CaZnSbH (space group #166)
functional: DFT (PBEsol)
remark: without LO-TO splitting
highest optical phonon frequency at Γ: 1307 cm-1

CdZn₂STe₂ (space group #119), +3% uniaxial strain along [001], other dimensions held
functional: Stillinger-Weber (force field)
remark: without LO-TO splitting
highest optical phonon frequency at Γ: 397 cm-1

Cu5Ge (space group R32), +0.8% biaxial strain in the (0001) plane
functional: SevenNet-0 (machine-learned potential)
remark: without LO-TO splitting
highest optical phonon frequency at Γ: 226 cm-1

Mo₄WRu₃ intermetallic (space group #139)
functional: DFT (r2SCAN)
atomic volume: 15.0 Å³ per atom

ZrGe (zirconium monogermanide) (space group #216)
functional: DFT (LDA)
enthalpy of formation: 0.29 eV per atom

Hf₂MoAg intermetallic (space group #123)
functional: RPA@r2SCAN
enthalpy of formation: -0.06 eV per atom

MoIrGeSi (space group #65)
functional: SevenNet-l3i5 (machine-learned potential)
atomic volume: 14.5 Å³ per atom

PdPt₂Bi₂ intermetallic (space group #166), -1% biaxial strain in the (0001) plane
functional: SevenNet-0 (machine-learned potential)
atomic volume: 21.9 Å³ per atom

RuPt₂ intermetallic (space group #164)
functional: DFT (PBEsol)
electrical resistivity at 300 K: 10.5 μΩ-cm

iron aluminum silicide Fe₂AlSi (space group #123), -3.6% biaxial strain in the (100) plane
functional: DFT (PBEsol)
remark: without LO-TO splitting
highest optical phonon frequency at Γ: 450 cm-1

alpha-germanium nitride, +2.4% biaxial strain in the (11-20) plane
functional: DFT (r2SCAN)
ε(0): 9.4
lab value: Ge3N4 (phase not stated): static permittivity 6.5 (film)

strontium antimonide SrSb (space group #71)
functional: PET-OMat-S (machine-learned potential)
lowest optical phonon frequency at Γ (imaginary shown as negative): 54.67 cm-1